{"compound": "SrInAlGe2", "space_group": "P3m1", "method": "PBEsol", "remark": "without LO-TO splitting", "highest Γ-point phonon frequency [cm⁻¹]": 262}
{"compound": "AgInGeTe2S2", "space_group": "C2", "method": "r2SCAN", "bulk modulus B [GPa]": 29}
{"compound": "GaAl2As3", "space_group": "C222", "method": "DSH", "theoretical band-gap energy [eV]": 2.18}
{"compound": "B3 AlAs", "system": "+1.5% [001]/[110] shear strain", "method": "LDA", "strain energy per atom [meV per atom]": 0.851, "shear component of the stress tensor [GPa]": 0.800}
{"compound": "BrClI4", "space_group": "No. 1", "method": "rVV10", "ΔH_f [eV atom⁻¹]": -0.50}
{"compound": "AgBeCuGeS4", "space_group": "No. 82", "method": "HSE06", "average volume per atom [Å^3/atom]": 18.6}
{"compound": "Sc2MnFeAu8", "space_group": "I4/mmm", "method": "PET-OMat-S (machine-learned potential)", "bulk modulus B [GPa]": 121}
{"compound": "GaHf3Rh6Zn2", "space_group": "No. 71", "system": "15 GPa", "method": "PET-OMAD-S (machine-learned potential)", "average volume per atom [Å^3/atom]": 13.9}
{"compound": "Nb2PdS6", "space_group": "No. 12", "method": "rVV10", "remark": "without LO-TO splitting", "highest Γ-point phonon frequency [cm⁻¹]": 369}
{"compound": "GaTaV2", "space_group": "No. 123", "method": "HSE06", "ΔH_f [eV atom⁻¹]": -0.18}
{"compound": "As2MgO6", "space_group": "No. 162", "system": "-2.4% uniaxial strain parallel to [11-20]", "method": "PBEsol", "average volume per atom [Å^3/atom]": 10.0}
{"compound": "MoAlN2", "space_group": "I41/amd", "method": "r²SCAN+rVV10", "ΔH_f [eV atom⁻¹]": -0.75}
{"compound": "MgPd2Ga", "space_group": "Fm-3m", "method": "r2SCAN", "remark": "without LO-TO splitting", "highest Γ-point phonon frequency [cm⁻¹]": 284}
{"compound": "MoTa2W2", "space_group": "No. 12", "method": "HSE03+SOC", "mean density of states in a window of roughly ±0.2 eV centred on E_F [states/eV per atom]": 0.457}
{"compound": "Sr2PbO4-type Cd2O4Sn", "system": "biaxially strained by +1.2% in the (100) plane", "method": "r²SCAN+SOC", "strain energy per atom [meV per atom]": 2.750, "average in-plane stress (tensile positive) [GPa]": 2.838}
{"compound": "IrZr2", "space_group": "No. 139", "method": "LDA", "mean density of states in a window of roughly ±0.2 eV centred on E_F [states/eV per atom]": 0.724, "Fermi-surface average of v_F [10⁵ m/s]": 3.884}